Relaxed structures from a DFT study of the etch step PF3(g) → F (on 1 Ga) + PF2 (on 1 As) (PF3 breaking its P-F bond) on bare GaAs(110)

They can include metastable forms, forms that only their symmetry keeps from distorting, and reference structures, such as a clean host or a free molecule. Many lattices were held, and may come from another functional. Learned potentials proposed many of the starting structures, and made any amorphous part.

A slab (30 As, 3 F, 30 Ga and 1 P atoms), relaxed in r2SCAN+rVV10 with the first 24 atoms held:
64
Lattice="11.9803 0 0 0 11.2952 0 0 0 25" pbc="T T F"
As 1.997 1.584 6
As 5.99 1.583 6.001
As 9.984 1.584 6
As 1.997 7.231 6
As 5.99 7.231 6
As 9.984 7.231 6
Ga 0 0.397 6.671
Ga 3.993 0.396 6.671
Ga 7.987 0.396 6.671
Ga 0 6.044 6.671
Ga 3.993 6.044 6.671
Ga 7.987 6.044 6.671
Ga 1.996 2.787 8.159
Ga 5.99 2.787 8.159
Ga 9.984 2.787 8.159
As 0 4.211 8.239
As 3.993 4.21 8.239
As 7.987 4.21 8.239
Ga 1.997 8.434 8.158
Ga 5.99 8.434 8.159
Ga 9.984 8.434 8.158
As 0 9.858 8.238
As 3.993 9.858 8.238
As 7.987 9.858 8.238
Ga 0 -0.001 10.238
Ga 3.991 0.001 10.238
Ga 7.986 0.001 10.238
As 1.995 1.437 10.238
As 5.989 1.437 10.236
As 9.984 1.437 10.236
Ga 0.001 5.648 10.238
Ga 3.989 5.646 10.238
Ga 7.99 5.651 10.234
As 1.996 7.087 10.237
As 5.99 7.082 10.235
As 9.985 7.087 10.235
As 0.002 4.214 12.235
As 3.985 4.209 12.234
As 7.985 4.219 12.228
As 0.002 9.866 12.238
As 3.996 9.872 12.228
As 7.985 9.866 12.239
Ga 1.995 2.775 12.326
Ga 5.988 2.796 12.307
Ga 9.983 2.795 12.31
Ga 2.003 8.444 12.311
Ga 5.984 8.44 12.305
Ga 9.982 8.444 12.308
Ga 0.006 0.41 13.808
Ga 7.997 0.413 13.806
Ga 3.976 6.047 13.8
Ga 7.993 6.053 13.799
Ga 11.969 6.054 13.798
Ga 4.006 0.3 13.929
As 2.001 1.588 14.49
As 6.006 1.615 14.462
As 9.99 1.602 14.474
As 1.986 7.241 14.476
As 5.98 7.23 14.463
As 9.98 7.252 14.477
P 4.338 10.37 16.24
F 5.809 10.104 16.658
F 3.66 9.134 16.891
F 3.971 0.14 17.309

A slab (30 As, 3 F, 30 Ga and 1 P atoms), relaxed in r2SCAN+rVV10 with the first 24 atoms held:
64
Lattice="11.9803 0 0 0 11.2952 0 0 0 25" pbc="T T F"
As 1.997 1.584 6
As 5.99 1.583 6.001
As 9.984 1.584 6
As 1.997 7.231 6
As 5.99 7.231 6
As 9.984 7.231 6
Ga 0 0.397 6.671
Ga 3.993 0.396 6.671
Ga 7.987 0.396 6.671
Ga 0 6.044 6.671
Ga 3.993 6.044 6.671
Ga 7.987 6.044 6.671
Ga 1.996 2.787 8.159
Ga 5.99 2.787 8.159
Ga 9.984 2.787 8.159
As 0 4.211 8.239
As 3.993 4.21 8.239
As 7.987 4.21 8.239
Ga 1.997 8.434 8.158
Ga 5.99 8.434 8.159
Ga 9.984 8.434 8.158
As 0 9.858 8.238
As 3.993 9.858 8.238
As 7.987 9.858 8.238
Ga 3.982 0.011 10.227
Ga 7.988 0.003 10.244
As 1.985 1.437 10.234
As 5.988 1.443 10.239
As 9.989 1.432 10.237
Ga 0.005 5.634 10.246
Ga 3.975 5.65 10.23
Ga 8.006 5.652 10.228
As 1.988 7.086 10.242
As 5.993 7.063 10.223
As 9.995 7.085 10.241
Ga 0.001 11.283 10.248
As 0.021 4.197 12.244
As 3.98 4.173 12.203
As 7.989 4.188 12.203
Ga 5.952 8.561 12.175
As 3.967 9.935 12.218
Ga 10.001 2.773 12.321
Ga 2.021 8.465 12.301
Ga 9.98 8.45 12.306
As 0.002 9.87 12.269
As 7.994 9.894 12.266
Ga 1.999 2.712 12.363
Ga 5.986 2.747 12.355
Ga 0.005 6.032 13.807
Ga 3.788 5.951 13.785
Ga 8.158 5.965 13.795
Ga 0.032 0.421 13.858
Ga 7.968 0.438 13.87
Ga 4.041 0.144 14.159
As 5.962 7.031 14.167
As 2.04 1.557 14.515
As 5.982 1.619 14.5
As 9.998 1.603 14.493
As 1.96 7.284 14.512
As 10.016 7.269 14.511
F 4.201 10.105 15.408
F 6.929 9.49 15.719
P 5.966 8.317 16.207
F 7.117 7.443 16.893

A slab (30 As, 3 F, 30 Ga and 1 P atoms), relaxed in r2SCAN+rVV10 with the first 24 atoms held:
64
Lattice="11.9803 0 0 0 11.2952 0 0 0 25" pbc="T T F"
As 1.997 1.584 6
As 5.99 1.583 6.001
As 9.984 1.584 6
As 1.997 7.231 6
As 5.99 7.231 6
As 9.984 7.231 6
Ga 0 0.397 6.671
Ga 3.993 0.396 6.671
Ga 7.987 0.396 6.671
Ga 0 6.044 6.671
Ga 3.993 6.044 6.671
Ga 7.987 6.044 6.671
Ga 1.996 2.787 8.159
Ga 5.99 2.787 8.159
Ga 9.984 2.787 8.159
As 0 4.211 8.239
As 3.993 4.21 8.239
As 7.987 4.21 8.239
Ga 1.997 8.434 8.158
Ga 5.99 8.434 8.159
Ga 9.984 8.434 8.158
As 0 9.858 8.238
As 3.993 9.858 8.238
As 7.987 9.858 8.238
Ga 7.989 0 10.238
Ga 11.978 -0.001 10.238
As 1.996 1.437 10.237
As 5.99 1.434 10.234
As 9.984 1.436 10.238
Ga 7.988 5.645 10.237
Ga 11.979 5.645 10.24
Ga 3.987 5.651 10.234
As 1.993 7.086 10.237
As 5.988 7.08 10.234
As 9.983 7.083 10.235
Ga 3.991 11.294 10.237
As 3.994 4.223 12.232
As 7.991 4.207 12.233
As 11.974 4.209 12.235
As 3.992 9.864 12.241
As 7.98 9.867 12.224
As 11.974 9.862 12.236
Ga 1.997 2.796 12.309
Ga 5.989 2.793 12.303
Ga 9.979 2.773 12.325
Ga 1.993 8.442 12.31
Ga 5.993 8.438 12.301
Ga 9.974 8.44 12.306
Ga 3.979 0.411 13.807
Ga 11.971 0.403 13.807
Ga 0.01 6.047 13.799
Ga 8.001 6.042 13.799
Ga 3.99 6.057 13.804
Ga 7.967 0.294 13.93
As 1.984 1.6 14.474
As 5.969 1.617 14.456
As 9.973 1.583 14.485
As 1.998 7.248 14.481
As 6.004 7.235 14.463
As 9.993 7.237 14.469
P 7.64 10.399 16.221
F 6.167 10.158 16.645
F 8.302 9.151 16.863
F 8.037 0.164 17.284

A slab (30 As, 3 F, 30 Ga and 1 P atoms), relaxed in r2SCAN+rVV10 with the first 24 atoms held:
64
Lattice="11.9803 0 0 0 11.2952 0 0 0 25" pbc="T T F"
As 1.997 1.584 6
As 5.99 1.583 6.001
As 9.984 1.584 6
As 1.997 7.231 6
As 5.99 7.231 6
As 9.984 7.231 6
Ga 0 0.397 6.671
Ga 3.993 0.396 6.671
Ga 7.987 0.396 6.671
Ga 0 6.044 6.671
Ga 3.993 6.044 6.671
Ga 7.987 6.044 6.671
Ga 1.996 2.787 8.159
Ga 5.99 2.787 8.159
Ga 9.984 2.787 8.159
As 0 4.211 8.239
As 3.993 4.21 8.239
As 7.987 4.21 8.239
Ga 1.997 8.434 8.158
Ga 5.99 8.434 8.159
Ga 9.984 8.434 8.158
As 0 9.858 8.238
As 3.993 9.858 8.238
As 7.987 9.858 8.238
Ga 3.992 0 10.236
Ga 7.986 0.001 10.237
As 1.994 1.437 10.238
As 5.988 1.435 10.238
As 9.984 1.435 10.234
Ga 0.002 5.649 10.235
Ga 3.992 5.646 10.238
Ga 7.984 5.645 10.237
As 1.997 7.086 10.237
As 5.989 7.083 10.235
As 9.983 7.08 10.233
Ga -0.001 11.293 10.239
As 3.996 4.21 12.234
As 7.98 4.206 12.232
As 11.978 4.221 12.232
As 3.993 9.861 12.236
As 7.987 9.867 12.223
As 11.974 9.864 12.243
Ga 1.996 2.795 12.311
Ga 5.988 2.772 12.325
Ga 9.983 2.793 12.302
Ga 1.992 8.442 12.311
Ga 5.993 8.439 12.307
Ga 9.973 8.437 12.301
Ga 0.006 0.413 13.808
Ga 3.997 0.399 13.81
Ga 3.975 6.047 13.798
Ga 7.969 6.039 13.799
Ga 11.978 6.055 13.803
Ga 8.004 0.296 13.928
As 2.004 1.598 14.476
As 5.995 1.579 14.482
As 9.999 1.623 14.459
As 1.989 7.248 14.482
As 5.975 7.233 14.466
As 9.965 7.234 14.465
P 8.358 10.396 16.21
F 9.834 10.141 16.618
F 7.693 9.147 16.847
F 7.982 0.153 17.288

A slab (30 As, 3 F, 30 Ga and 1 P atoms), relaxed in r2SCAN+rVV10 with the first 24 atoms held:
64
Lattice="11.9803 0 0 0 11.2952 0 0 0 25" pbc="T T F"
As 1.997 1.584 6
As 5.99 1.583 6.001
As 9.984 1.584 6
As 1.997 7.231 6
As 5.99 7.231 6
As 9.984 7.231 6
Ga 0 0.397 6.671
Ga 3.993 0.396 6.671
Ga 7.987 0.396 6.671
Ga 0 6.044 6.671
Ga 3.993 6.044 6.671
Ga 7.987 6.044 6.671
Ga 1.996 2.787 8.159
Ga 5.99 2.787 8.159
Ga 9.984 2.787 8.159
As 0 4.211 8.239
As 3.993 4.21 8.239
As 7.987 4.21 8.239
Ga 1.997 8.434 8.158
Ga 5.99 8.434 8.159
Ga 9.984 8.434 8.158
As 0 9.858 8.238
As 3.993 9.858 8.238
As 7.987 9.858 8.238
As 1.994 1.435 10.234
As 5.989 1.431 10.235
As 9.981 1.433 10.236
Ga 7.986 5.648 10.236
Ga 11.978 5.647 10.237
Ga 3.995 5.653 10.232
As 1.995 7.083 10.236
As 5.991 7.087 10.238
As 9.983 7.085 10.238
Ga 3.989 11.291 10.238
Ga 7.988 11.289 10.24
Ga 11.978 11.291 10.238
As 3.994 4.21 12.22
As 7.985 4.21 12.231
As 11.973 4.205 12.225
As 3.987 9.861 12.242
As 7.985 9.859 12.24
As 11.977 9.864 12.235
Ga 1.995 2.789 12.307
Ga 5.989 2.785 12.309
Ga 9.977 2.78 12.314
Ga 1.987 8.438 12.309
Ga 5.986 8.437 12.315
Ga 9.984 8.439 12.314
Ga 0.006 0.384 13.832
Ga 3.984 0.406 13.809
Ga 7.988 0.401 13.808
Ga 4.006 6.029 13.799
Ga 7.98 6.039 13.803
Ga 11.954 6.028 13.8
As 1.996 1.613 14.466
As 5.988 1.59 14.473
As 9.984 1.59 14.48
As 1.99 7.196 14.452
As 5.987 7.233 14.478
As 9.974 7.234 14.48
F 0.313 9.94 15.863
F 2.623 10.019 16.448
P 1.285 9.402 17.011
F 0.972 10.556 18.037
